First-principles data

formula  space group  system  functional  remark  base-10 logarithm of the equilibrium number of defects per lattice site at 400 °C in the stoichiometric compound  base-10 logarithm of the equilibrium number of defects per lattice site at 400 °C in off-stoichiometric material with 0.2 at.% excess molybdenum  base-10 logarithm of the equilibrium number of defects per lattice site at 400 °C in off-stoichiometric material with 0.2 at.% excess silicon
molybdenum disilicide (MoSi2)  I4/mmm  native Si interstitial, most stable open-site configuration found, dumbbells excluded  PBEsol + dilute-defect thermodynamics with r2SCAN vibrations  not checked against measurements; may not be converged with the cell's size  -36.1  -46.2  -28.8